Computed values

Formula, Space group, System, Theory, Remark, Result
monoclinic BaSrSn2Se4, No. 10, -, PET-MAD-S 1.6 (machine-learned potential), -, compression modulus 45 GPa
monoclinic Na2Al2As3, No. 14, +2.4% biaxial strain in the (010) plane, PBEsol, -, lowest Γ-point phonon frequency excluding acoustic modes (imaginary reported as negative) 30.52 cm⁻¹
hexagonal HfWN2, No. 174, -1.6% biaxial strain in the (10-10) plane, MACE-MPA-0 (machine-learned potential), -, elastic strain energy -0.972 meV/atom; average in-plane stress (tensile positive) -1.371 GPa
ludlockite PbFe4As10O22, -, -1% biaxial strain in the (001) plane, rVV10, not the ground state, magnetization M 0.5 μB/atom
AgNbWO6, P-421m, -, MS2, -, median optical transition energy 5.435 eV
ZnAl2S2TeSe, P1, on the lattice of ZnGa2S2TeSe, r2SCAN, -, effective mass of electrons 0.28 m_0
TaCo4Ge5, P4/mmm, -, PBEsol, -, magnetization M 0.2 μB/atom
Cs3TeO4F, I4/mcm, -, SevenNet-0 (machine-learned potential), -, GH 9.88 GPa; polycrystalline Young's modulus (Hill) 25.09 GPa; elastic stiffness c11 28.51 GPa; elastic stiffness c12 10.61 GPa; elastic stiffness c13 13.86 GPa; elastic stiffness c33 30.05 GPa
Ti4C3O, Cmmm, -, TPSS, -, mean density of states in a window of roughly ±0.2 eV centred on EF 0.323 states/eV per atom
SnSi5, P2/c, -, PET-OMat-S (machine-learned potential), -, ΔEf 0.1 eV per atom
scheelite-type CaMoO4, I41/a, +6.75% shear strain between [110] and [001], WC, -, elastic strain energy 6.349 meV/atom; shear stress τ 2.344 GPa
cubic BiAuF6, No. 225, -, r2SCAN, -, ρ 5.317 g/cm³; average nearest-neighbor distance 2.145 Å; cell parameter a 8.660 Å; Bi-site bond length averaged over the 6 nearest neighbours 2.192 Å